Calculated properties

Task: estimate the GGA-PBEsol result for ordered Cd0.75Zn0.25S [P-43m, No. 215] (under biaxial strain of +1% in the (001) plane) (remark: without LO-TO splitting).
Answer: highest optical phonon frequency at Γ 295 cm⁻¹

Task: estimate the LDA result for a sheet of NbSe2 (-0.75% biaxial strain in its plane) (remark: without LO-TO splitting).
Answer: highest optical phonon frequency at Γ 299 cm⁻¹

Q: What does GGA-PBEsol give for CaCNP [R3m, No. 160] (remark: without LO-TO splitting)?
A: The highest optical phonon frequency at Γ is 1806 cm⁻¹.

Task: estimate the MACE-MPA-0 (machine-learned potential) result for Sc3BiO6 [R3, No. 146] (remark: without LO-TO splitting).
Answer: highest optical phonon frequency at Γ 606 cm⁻¹